First-principles data

compound; system; theory; remark; result
amorphous mixed oxide of indium, gallium and zinc in the atomic proportions 3:1:1; In atom (bonded to 6 O at 2.06 to 2.40 Å), defect-free, quenched sample 3; HSE06 on r2SCAN geometries; "such values missed their lab check, which had only other elements; a learned potential made the glass"; quadrupole coupling C_Q of ¹¹⁵In -253 MHz
a-InGaZnO₄; In atom (bonded to 6 O at 2.08 to 2.45 Å), defect-free, quenched sample 3; r2SCAN with semicore states; "such values missed their lab check, which had only other elements; a learned potential made the glass"; quadrupole coupling C_Q of ¹¹⁵In 247 MHz
a-InGaO (In:Ga = 3:1); In atom (bonded to 6 O at 2.14 to 2.40 Å), defect-free, quenched sample 4; r2SCAN; "such values missed their lab check, which had only other elements; a learned potential made the glass"; "quadrupole coupling C_Q of ¹¹⁵In 119 MHz; field-gradient asymmetry η 0.44"
a-In₂O₃; "In atom (bonded to 5 O; 3.22 Å from the defect) at interstitial H (charge -1; as a hydroxyl; nearest metals In at 2.6 Å, In at 2.7 Å, In at 3.0 Å, In at 3.1 Å and In at 3.2 Å)"; HSE06 on r2SCAN geometries; "such values missed their lab check, which had only other elements; a learned potential made the glass; it may ionize in a larger cell; metals trap two of the electrons, and in HSE06 such forms are almost never as stable as charge +1; includes a lasting rearrangement of the glass"; quadrupole coupling C_Q of ¹¹⁵In 278 MHz